Computed values

amorphous Ga-Zn mixed oxide with a molar Ga-to-Zn ratio of 5:1, Ga atom (bonded to 5 O; 3.95 Å from the defect) at an O vacancy with one H 2.2 Å away (charge -1; as H on metal; the missing O was bonded to 2 Ga and 1 Zn; the metals nearest to the vacant site are Ga at 1.6 Å, Ga at 1.7 Å, Zn at 2.4 Å, Ga at 3.0 Å and Ga at 3.1 Å); HSE06 on r²SCAN geometries (remark: such values missed their lab check; a learned potential made the glass; metals trap two of the electrons); quadrupole coupling C_Q of ⁷¹Ga: -21.7 MHz
clean Al(111) surface, surface Al atom (bonded to 9 Al, and to Al of the adsorbate; 0.1 Å below the adsorbate-free surface's top heavy atom; one of 2 alike) beside the adsorbed product of the step AlCl3 → AlCl2* + Cl*, adsorption density 0.91 nm⁻²; RPBE ΔSCF on r²SCAN+rVV10 geometries (remark: its lab check passed, but had no case like this; the product may have lower forms); core-level Al 2p3/2 binding energy (from the Fermi level, calibrated to one measured line): 72.43 eV; core-level Al 2p3/2 binding-energy shift (relative to the substrate's own line): -0.21 eV
β-Ga2O3, v(O)-Ca(Ga), Ga site: 4-fold O coordination, mean distance 1.84 Å, O site: 3-fold Ga coordination, mean distance 1.91 Å, net moment 2 μB (q = +3) and 1 μB (q = +2); DFT-HSE06 (remark: the carrier changes its orbital on the way; the host also self-traps holes; from an extrapolated curve; such barriers missed their lab check, and real ones can be far lower); Marcus capture barrier (hole capture at charge +2): 0.17 eV
bixbyite Y2O3, Al(Y)-Al(Y), charge +1, spin 1/2, on the Y site with 6 O at a mean 2.28 Å and the Y site with 6 O at a mean 2.28 Å, about C1 symmetry, nucleus: O with 1 Al at 1.97 Å and 2 Y at 2.50 to 2.52 Å, with the most spin; PBEsol on HSE06 geometries (remark: a lower, rearranged state exists); isotropic ¹⁷O hyperfine coupling a: -26.1 MHz; axial ¹⁷O hyperfine coupling b (A∥ = a + 2b): -94.1 MHz; quadrupole coupling eQVzz/h of ¹⁷O: -9.64 MHz; net spin on the atom (in its Voronoi cell): 0.639 electrons
In on Si's site near the interface of pseudomorphic Si0.75Ge0.25 on Si(001), 2.0 Å from interface 1 into the Si, bonded to 4 Si atoms; HISS (remark: one site in one model; one charge is only metastable; the same calculation in HSE06 missed its lab check); transition level above valence band of Si0.75Ge0.25 (0/-1): -0.04 eV
WC in P-6m2, Y migration by the vacancy mechanism, on W's site, paired with a vacancy of W; optB86b-vdW on r²SCAN geometries (remark: not checked against measurements; may not be converged with the cell's size); solute-vacancy binding energy (positive if they attract): 1.39 eV
4H-SiC in P6_3mc, S(C)-C(Si), 4H polytype, charge +1, spin 1/2, on the hexagonal site of C and the quasi-cubic site of Si, about Cs symmetry, nucleus: C with 4 Si at 1.88 to 1.90 Å, 4.38 Å from the atom with the most spin; DFT-HSE06; principal ¹³C hyperfine value (smallest in size): 15.4 MHz; principal ¹³C hyperfine value (middle in size): 15.4 MHz; principal ¹³C hyperfine value (largest in size): 19.9 MHz; core-polarization part of the isotropic ¹³C hyperfine coupling: -1.17 MHz
β-Si3N4(0001), surface coverage 6.0 NH2 nm⁻² and 6.0 NH nm⁻², reaction CoCp(CO)2 → Co(C5H5)(CO)* + CO (neutral ligand's displacement), surface cell area 1.50 nm²; r²SCAN+rVV10; zero-point correction to the adsorption energy before reaction: 0.02 eV; zero-point correction to the reaction energy (from the separated reactants to the separated products): -0.05 eV